First-principles data

At the transition-state theory on r²SCAN+rVV10 level, the reaction N-H* + Si(nPr)(OMe)3 → N-Si(nPr)(OMe)2* + MeOH (Si(nPr)(OMe)3 = trimethoxy(propyl)silane) on amorphous Si3N4 with 4.3 NH2 and 4.3 NH per nm² (1.16 nm² cell, gas at 10 Pa) (remark: not checked against measurements; its edge-sharing tetrahedra may be unusually reactive; one patch of a glass that a learned potential made; the slab has a lower form) shows an Arrhenius activation energy for desorption of the gaseous product at 250 °C of 0.42 eV, a log10 of the pre-exponential of the product desorption step in s⁻¹ at 250 °C of 15.5 and a log10 of the rate coefficient for desorption of the gaseous product in s⁻¹ at 250 °C of 11.4.
According to transition-state theory on r²SCAN+rVV10, the reaction O-H* + LaCp3 → O-La(C5H5)2* + CpH (LaCp3 = tris(cyclopentadienyl)lanthanum) on amorphous SiO2 with 4.1 OH per nm² (1.45 nm² cell, gas at 10 Pa) (remark: not checked against measurements; one patch of a glass that a learned potential made; the slab has a lower form) has an Arrhenius activation energy for desorption of the gaseous product at 250 °C of 0.54 eV, a log10 of the pre-exponential of the product desorption step in s⁻¹ at 250 °C of 16.7 and a log10 of the rate coefficient for desorption of the gaseous product in s⁻¹ at 250 °C of 11.4.